At the HISS+SOC level, Al<sub>3</sub>Ti<sub>5</sub> [Cmmm, orthorhombic] shows a calculated band gap of 0.00 eV. At the HSE06 level, alpha-quartz GeO<sub>2</sub> (uniaxially strained by -3% along [0001]) (remark: doubtful) shows a hole mass (harmonic mean over directions) of 3.218 m_e. At the SOGGA level, AgAlTe2 [Amm2] shows a reflectance at 589 nm of 31.39 %, a refractive index at 589 nm of 3.397, an extinction coefficient at 589 nm of 0.686, a refractive index at 193 nm of 1.257 and an extinction coefficient at 193 nm of 2.030. According to r2SCAN, Zr2Nb2Ge3 [C2/m] (+1.5% biaxial strain in the (001) plane) has a density of states within about 0.2 eV of the Fermi level of 0.412 states/eV per atom, an energy relative to the unstrained cell of 5.926 meV/atom and a mean in-plane stress, positive in tension of 3.345 GPa. At the PBEsol+D3(BJ) level, AgIn4AlSe8 [P-42m] shows an electron effective mass of 0.11 electron masses. According to optPBE-vdW, CdCuAgY [F-43m, cubic] has a density of states within about 0.2 eV of the Fermi level of 0.758 states/eV per atom and a mean Fermi velocity of 4.672 10⁵ m/s. According to GFN1-xTB (tight binding), Pb<sub>4</sub>SSe<sub>2</sub>Te [F222, orthorhombic] (-1.5% (110) biaxial strain) has an energy relative to the unstrained cell of 6.954 meV/atom and a mean in-plane stress, positive in tension of -2.823 GPa. At the r2SCAN level, Ir<sub>4</sub>SiGe [Pmn2<sub>1</sub>, orthorhombic] shows a formation energy of -0.28 eV per atom. According to r2SCAN, Sn<sub>4</sub>Au<sub>3</sub>Co [P-3m1, trigonal] has an elastic constant C33 of 163.6 GPa, an elastic constant C44 of 42.58 GPa, a Poisson's ratio (Hill average) of 0.350, a longitudinal speed of sound in a polycrystal of 3.604 km/s, a transverse speed of sound in a polycrystal of 1.730 km/s and an elastic Debye temperature of 209.9 K. At the HSE06 level, Cu<sub>2</sub>Pb<sub>2</sub>PBi<sub>3</sub> [C2, monoclinic] shows a density of states within about 0.2 eV of the Fermi level of 0.160 states/eV per atom. According to LDA, MoCrO<sub>3</sub> [R-3c, rhombohedral] (remark: doubtful: it includes the strain energy of another functional's geometry) has a formation energy of -1.84 eV per atom. According to r2SCAN, SnCd3Se4 [I4/mmm] (-1% biaxial strain in the (001) plane) has a density of states within about 0.2 eV of the Fermi level of 0.136 states/eV per atom, an energy relative to the unstrained cell of 2.236 meV/atom and a mean in-plane stress, positive in tension of -1.318 GPa. According to PET-MAD-S 1.6 (machine-learned potential), PbGe<sub>6</sub>S<sub>2</sub>Se<sub>5</sub> [C2/m, monoclinic] has a shear modulus (Hill average) of 28.79 GPa, a Young's modulus (Hill average) of 69.34 GPa, a Poisson's ratio (Hill average) of 0.204, a longitudinal speed of sound in a polycrystal of 3.723 km/s, a transverse speed of sound in a polycrystal of 2.270 km/s and an elastic Debye temperature of 261.0 K. At the OFR2 level, OsCsF<sub>6</sub> [R-3m, rhombohedral] (uniaxially strained by +0.5% along [1-100]) shows a magnetic moment of 0.38 μB per atom. According to HSE06, PbCuF<sub>6</sub> [P-3, trigonal] (remark: doubtful) has a calculated band gap of 0.00 eV. At the HSE06 level, ZnCoZr<sub>2</sub> [P4/mmm, tetragonal] (in the Ti<sub>2</sub>CoZn lattice) shows a calculated band gap of 0.00 eV. At the r2SCAN level, Na<sub>3</sub>CsS<sub>2</sub> [P-4m2, tetragonal] shows an electron effective mass of 0.33 electron masses. At the PBEsol level, AlNi<sub>4</sub>Ti<sub>5</sub> [P4/mmm, tetragonal] (remark: without LO-TO splitting) shows a highest zone-center phonon of 309 cm⁻¹. At the r2SCAN level, W<sub>3</sub>VN<sub>5</sub> [Cm, monoclinic] shows a mean distance from the W site to its 6 nearest neighbours of 2.122 Å. According to optB86b-vdW, C<sub>4</sub>H<sub>3</sub>BrN<sub>2</sub> [P2<sub>1</sub>/c, monoclinic] has a calculated band gap of 3.00 eV. According to r2SCAN-L, Zn<sub>4</sub>Au<sub>2</sub>Sc<sub>3</sub> [C2/m, monoclinic] has a calculated band gap of 0.00 eV. According to rev-vdW-DF2, 1T-TiS<sub>2</sub> has a bulk modulus of 42 GPa. In experiments on it, the bulk modulus is 45.9 GPa. At the HSE06 level, Sn<sub>4</sub>GeS<sub>4</sub>Se [R3m, rhombohedral] shows a calculated band gap of 0.45 eV. According to mBJ, Y6ScGaN8 [P2/m] has a calculated band gap of 1.29 eV. According to r2SCAN+SOC, Fe<sub>2</sub>Cu<sub>2</sub>Sr<sub>3</sub>O<sub>5</sub>Se<sub>2</sub> [I4/mmm, tetragonal] has a calculated band gap of 0.00 eV. At the r2SCAN level, Hf2RuPdP2 [P-4m2] shows an elastic constant C13 of 143.7 GPa, an elastic constant C33 of 206.8 GPa, an elastic constant C44 of 70.60 GPa, a Poisson's ratio (Hill average) of 0.356, a longitudinal speed of sound in a polycrystal of 4.931 km/s and a transverse speed of sound in a polycrystal of 2.333 km/s. At the HSE06 level, Na<sub>2</sub>Ag<sub>2</sub>GeSn [P-6m2, hexagonal] shows a volume of 21.2 Å³ per atom. According to PBEsol+DMFT, ReVSe<sub>4</sub> [Cm, monoclinic] (at p = 4 GPa) has a largest lasting moment of a d shell in the paramagnet of 0.120 μB, a largest instantaneous moment of a d shell of 1.779 μB and a mass enhancement of the quasiparticles of 1.083. According to GFN1-xTB (tight binding), SnGeSi10 [P3m1] has a volume of 22.8 Å³ per atom. At the PBEsol level, RhIrFe<sub>2</sub>Al<sub>4</sub> [P4/mmm, tetragonal] shows a formation energy of -0.70 eV per atom. At the MACE-MPA-0 (machine-learned potential) level, ZnSrAsH [R-3m, rhombohedral] shows a lowest optical phonon at the zone centre (negative if imaginary) of 72.48 cm⁻¹. At the r2SCAN level, NbNi6Ge6 [P6/mmm] shows a volume of 13.0 Å³ per atom.